DFT results

GeO2/Ge(001) stack, Ge atom (bonded to 3 Ge at 2.42 to 2.44 Å; 0.0 Å from the defect's centre; 1.5 Å into the Ge from the interface) at a Ge dangling bond (backed by three Ge) (charge 0; spin moment 1 μB; 1.5 Å into the Ge from the interface) in a stack by HSE06 (remark: one small model of the interface) -> IAO atomic charge of germanium in the electronic ground state -0.05 e
SiO2 on relaxed Si0.75Ge0.25(001), Ge atom (bonded to 2 Si at 2.34 to 2.42 Å and 1 Ge at 2.40 Å; 0.0 Å from the defect's centre; 1.8 Å into the Si0.75Ge0.25 from the interface) at a Ge dangling bond (backed by two Si and one Ge) (charge +1; 1.8 Å into the Si0.75Ge0.25 from the interface) in a stack by HSE06 (remark: one small model of the interface; the alloy is an ordered stand-in) -> IAO atomic charge of germanium in the electronic ground state 0.22 e
HfO2/SiO2 on Si0.75Ge0.25(001) pseudomorphically strained to Si, Ge atom (bonded to 3 Si at 2.38 to 2.39 Å; 2.3 Å from the defect's centre; 7.3 Å into the Si0.75Ge0.25 from the Si0.75Ge0.25/SiO2 interface at the channel's lower face) at a Si vacancy (charge 0; spin moment 2 μB; 7.3 Å into the Si0.75Ge0.25 from the Si0.75Ge0.25/SiO2 interface at the channel's upper face) in a stack by HSE06 (remark: one small model of the interface; the alloy is an ordered stand-in) -> IAO atomic charge of germanium in the electronic ground state -0.12 e